Simulation summary

HSE06 gives a Fe substitutional on B (FeB) in zinc-blende BN (charge -1, spin 2, about D2d symmetry, nucleus: N with 4 B at 1.56 to 1.59 Å, 3.0 Å from the atom with the most spin, mean of 8 alike) a ¹⁴N principal hyperfine coupling constant (smallest in magnitude) of 0.12 MHz, a ¹⁴N principal hyperfine coupling constant (middle by magnitude) of 0.17 MHz, a ¹⁴N hyperfine A-tensor eigenvalue with the largest absolute value of 0.78 MHz and a core-polarization contribution to the ¹⁴N isotropic hyperfine coupling constant of -0.06 MHz.
HSE06 predicts that a vanadium substitutional on Si in sinoite (Si₂N₂O) (charge -1, spin 1, about C1 symmetry, nucleus: N with 2 Si at 1.67 Å and 1 V at 1.95 Å, 1.95 Å from the atom with the most spin) has a ¹⁴N principal hyperfine coupling constant (smallest in magnitude) of -3.96 MHz, a ¹⁴N principal hyperfine coupling constant (middle by magnitude) of -4.41 MHz, a ¹⁴N hyperfine A-tensor eigenvalue with the largest absolute value of -4.79 MHz and a core-polarization contribution to the ¹⁴N isotropic hyperfine coupling constant of -0.05 MHz.